Q: What does EV93 give for KCaBN2 [I-4m2] (remark: doubtful)?
A: The hole mass (harmonic mean over directions) is 3.817 m_e.

Q: What does DFT (LDA) give for Au2CdSiSe4 [I-42m] (remark: without LO-TO splitting)?
A: The top optical phonon is 383 cm-1.

Task: estimate the DFT (r2SCAN) result for Cs3Ag3Sb2 [R-3m].
Answer: density 5.310 g/cm³, mean distance to the nearest neighbour 3.190 Å, lattice constant a 6.712 Å, lattice constant c 23.23 Å and mean distance from the Sb site to its 3 nearest neighbours 2.706 Å

Task: estimate the hybrid DFT (HSE06) result for BaAu2Si2 [I4/mmm].
Answer: energy of formation -0.4 eV/atom

Task: estimate the PBE0 result for BaLa2TiO6 [R3].
Answer: computed band gap 5.8 eV

Task: estimate the hybrid DFT (HSE06) result for Ga4Al3N7 [R3m] (lattice fixed to that of Sc4Al3N7).
Answer: computed smallest direct gap 2.637 eV

Task: estimate the LC-ωPBE result for YGa4AlN6 [P3m1].
Answer: computed smallest direct gap 8.216 eV

Task: estimate the MACE-MPA-0+D3(BJ) (machine-learned potential) result for ZrS3 (zirconium trisulfide) [P21/m] (+2.25% uniaxial deformation along [100]).
Answer: volume 21 Å³/atom

Task: estimate the PET-OMat-S (machine-learned potential) result for CaPdCuGa2 [I-4m2].
Answer: volume 19 Å³/atom

Q: What does DFT-PBEsol give for HgIn2PbBr4 [C2/m] (remark: without LO-TO splitting)?
A: The top optical phonon is 130 cm-1.

Q: What does WC give for KLaO2 [P63/mmc] (remark: doubtful)?
A: The hole mass (harmonic mean over directions) is 1.762 m_e.

Task: estimate the AK13 result for In2GaAl3Sb6 [P-4m2].
Answer: computed band gap 1.2 eV

Task: estimate the LDA+U result for SmAg2In [I4/mmm].
Answer: density of states within about 0.4 eV of the Fermi level 1.070 states/eV per atom and largest spin moment on one atom 5.267 μB

Q: What does DFT (LDA) give for ZrTa2C3 [Immm]?
A: The energy of formation is -0.8 eV/atom.

Task: estimate the DFT-PBEsol result for YPtAuAg [F222].
Answer: density of states within about 0.4 eV of the Fermi level 0.383 states/eV per atom and highest zone-centre vibration of the computed cell 207.4 cm⁻¹

Task: estimate the DD-RSH-CAM result for ZnInGaSe3Te [P1].
Answer: computed band gap 2.2 eV

Q: What does DFT (r2SCAN) give for BaPt2Zn2 [I4/mmm] (under 1 GPa pressure)?
A: The volume is 21 Å³/atom.

Task: estimate the AM05 result for ordered ScMg0.5Zn0.5 [P4/mmm].
Answer: density of states within about 0.2 eV of the Fermi level 1.017 states/eV per atom

Task: estimate the DFT-PBEsol result for LiK2BiCl6 [R3].
Answer: bulk modulus 20 GPa

Q: What does DFT-PBEsol give for CoNi2Al [R-3m]?
A: The net moment is 0.6 μB/atom.

Q: What does LAK give for PtCuGa4 [P4/mmm]?
A: The computed band gap is 0.0 eV.

Task: estimate the r2SCAN+SOC result for BaZn2AgSi [I4mm].
Answer: energy of formation -0.3 eV/atom

Task: estimate the hybrid DFT (HSE06) result for TiAgAl [P63/mmc] (lattice fixed to that of TiPdAl).
Answer: density of states within about 0.2 eV of the Fermi level 0.662 states/eV per atom

Q: What does DFT (r2SCAN) give for B2NAs [Pmn21]?
A: The density is 4.795 g/cm³, the mean distance to the nearest neighbour is 1.706 Å, the lattice constant a is 2.992 Å, the lattice constant b is 5.230 Å, the lattice constant c is 4.894 Å and the mean distance from the As site to its 4 nearest neighbours is 1.993 Å.

Task: estimate the LAK result for Ga2Te3 (gallium(III) telluride) [Imm2].
Answer: computed band gap 0.7 eV
Measurements on Ga2Te3 (sphalerite, F-43m) find a band gap of 1.35 eV (298 K).

Task: estimate the DFT (r2SCAN) result for ZnCd4SSeTe3 [Cm].
Answer: lowest optical phonon at the zone centre (negative if imaginary) 33.55 cm⁻¹

Q: What does optB86b-vdW give for Co2TaSi3 [P-4m2]?
A: The energy of formation is -0.5 eV/atom.

Task: estimate the DFT (r2SCAN) result for WMo2 [Cmme].
Answer: density 13.22 g/cm³, mean distance to the nearest neighbour 2.727 Å, lattice constant a 3.158 Å, lattice constant b 4.474 Å, lattice constant c 13.36 Å and mean distance from the W site to its 14 nearest neighbours 2.919 Å

Task: estimate the DFT (LDA) result for FeGa [Pm-3m] (remark: without LO-TO splitting).
Answer: top optical phonon 273 cm-1

Q: What does PBEsol+SOC give for MoVS2Se2 [P3m1] (under 4 GPa pressure)?
A: The net moment is 0.1 μB/atom.

Q: What does hybrid DFT (HSE06) give for Ga5AlSb6 [P3m1]?
A: The computed band gap is 0.8 eV.

Task: estimate the PET-OMAD-S+D3(BJ) (machine-learned potential) result for LiPbBi [P4/nmm].
Answer: shear modulus (Hill average) 14.06 GPa, Young's modulus (Hill average) 38.04 GPa, elastic constant C11 66.06 GPa, elastic constant C12 38.43 GPa, elastic constant C13 27.00 GPa and elastic constant C33 70.24 GPa